Calculated properties

compound	symmetry	functional	remark	result
bcc Mo(110)/orthorhombic ScGe2(010) interface	-	r2SCAN+rVV10	-	work of separation 4.50 J/m²; shortest distance across 2.53 Å; contact potential -0.533 eV
W(110) on MoN(0001) (δ-MoN structure)	-	r2SCAN+rVV10	-	work of separation 5.39 J/m²; work of adhesion (at most twice the metal's surface energy) 5.39 J/m²; contact angle 67.9 degrees; spacing 1.22 Å
Pm-3m BaSnO3(100) on P-4m2 InGaAs2(001) [zincblende (100)]	-	r2SCAN+rVV10	-	work of separation 1.45 J/m²; shortest distance across 1.85 Å; interface dipole 0.181 eV
PbHf0.25Ge0.75O3–NaSbO3 heterointerface (substrate: LSAT(001))	-	a dielectric-dependent hybrid + spin-orbit coupling	this method failed a lab check: barrier for electrons	electron barrier from the first layer into the second -1.19 eV
orthorhombic Sb2Se3(100)/cubic Cs2PtCl6(110)	-	r2SCAN+rVV10 with HSE06 band edges	-	valence offset (film less substrate) 2.20 eV; conduction offset (film less substrate) 0.382 eV
I4/mmm SrO2(001) on Fm-3m BaS(100)	-	r2SCAN+rVV10 with HSE06 band edges	-	valence offset (film less substrate) -1.07 eV; conduction offset (film less substrate) 0.565 eV
barium orthotitanate (Ba2TiO4)	#180	G0W0@r2SCAN (with r2SCAN's spin-orbit coupling added)	-	computed least direct gap by G0W0 with spin-orbit coupling 5.09 eV; computed excess of the least direct gap over the band gap by G0W0 with spin-orbit coupling 0.16 eV
zinc oxide Zn5O4	#115	r²SCAN	-	volume 13.1 Å³ per atom
In0.625Al0.375P/GaAs0.9375Sb0.0625 on GaAs(001)	-	HSE06 + spin-orbit coupling	-	electron barrier from the first layer into the second -0.335 eV; hole barrier from the first layer into the second -0.717 eV; computed first layer's gap 2.19 eV; computed second layer's gap 1.13 eV
antifluorite Na2Te(111) contacted by monoclinic MoO2(100)	-	r2SCAN+rVV10 with HSE06 band edges	this method failed a lab check: a barrier's change between two metals on one substrate	electron barrier 1.83 eV; hole barrier 0.886 eV
cubic MgAl2O4(111)/rhombohedral Al4C3(0001)	-	r2SCAN+rVV10 with HSE06 band edges	-	valence offset (film less substrate) -2.73 eV; conduction offset (film less substrate) 2.40 eV
tetragonal ZrO2(100)/pyroxene-type BiGaO3(001), lattice match 3	-	r2SCAN+rVV10 with HSE06 band edges	-	valence offset (film less substrate) -0.644 eV; conduction offset (film less substrate) 2.11 eV
I4/mmm In(001) on Fm-3m BaSe(100)	-	r2SCAN+rVV10	-	shortest distance across 3.03 Å; interface dipole 1.30 eV
Ga2Li3BTe2S4	#122	r²SCAN	-	volume 21.1 Å³ per atom
trirutile MgSb2O6(001) contacted by hexagonal AlB2(10-12)	-	r2SCAN+rVV10 with HSE06 band edges	this method failed a lab check: a barrier's change between two metals on one substrate	electron barrier -0.0773 eV; hole barrier 3.35 eV
Fm-3m PbTe(100) on Ibam Ba2ZnSb2(010)	-	r2SCAN+rVV10 with HSE06 band edges	-	valence offset (film less substrate) -0.320 eV; conduction offset (film less substrate) -0.550 eV